First-principles data

formula; symmetry; functional; result
Pt1 Ru2; #187; PBEsol+DMFT; "maximum long-time d-shell magnetic moment in the paramagnetic phase 0.261 μ_B; instantaneous d-shell moment (maximum over sites) 1.616 μ_B"
Ge1 Mo1 O2; #12; PBEsol+DMFT; "maximum long-time d-shell magnetic moment in the paramagnetic phase 0.117 μ_B; instantaneous d-shell moment (maximum over sites) 1.633 μ_B; quasiparticle mass enhancement factor m*/m_b 1.123"